First-principles data

[HSE06 ΔSCF on r²SCAN+rVV10 geometries] hydroxylated α-Al2O3(0001) surface with 15.3 bridging OH groups per nm², surface Al atom (bonded to 5 O; 1.4 Å below the adsorbate-free surface's top heavy atom) beside intact adsorbed TaCl5, coverage 0.73 per nm² (remark: its lab check passed, but had no case like this; a bond of the surface opens): Al 2p3/2 core-level shift with respect to the substrate line = 0.48 eV
[RPBE ΔSCF on r²SCAN+rVV10 geometries] pristine RuAl(110), surface Al atom (bonded to 6 Ru and 3 Al, and to F of the adsorbate; level with the adsorbate-free surface's top heavy atom) beside reacted CF2 (split into CF (on Ru) and F (on Al)), coverage 1.00 per nm² (remark: its lab check passed, but had no case like this; other products may be lower): Al 2p3/2 core-level shift with respect to the substrate line = 1.07 eV
[PBEsol ΔSCF on r²SCAN+rVV10 geometries] pristine NiAl(110), surface Al atom (bonded to 6 Ni and 4 Al, and to C of the adsorbate; level with the adsorbate-free surface's top heavy atom) beside reacted GaEt3 (split into C4H10Ga (on Al and Ni) and C2H5 (on Al and Ni)), coverage 1.08 per nm² (remark: its lab check passed, but had no case like this; other products may be lower): Al 2p3/2 core-level shift with respect to the substrate line = 0.07 eV
[r²SCAN ΔSCF on r²SCAN+rVV10 geometries] pristine AlN(10-10), surface Al atom (bonded to 3 N, and to O of the adsorbate; 0.1 Å below the adsorbate-free surface's top heavy atom) beside intact adsorbed H2O2, coverage 1.08 per nm² (remark: its lab check passed, but had no case like this; at best metastable, as a reacted form is lower): Al 2p3/2 core-level shift with respect to the substrate line = 0.56 eV, initial-state part of BE(Al 2p3/2) − BE(substrate Al 2p3/2) = 0.28 eV, final-state (screening) contribution to the Al 2p3/2 binding energy shift from the substrate line = 0.28 eV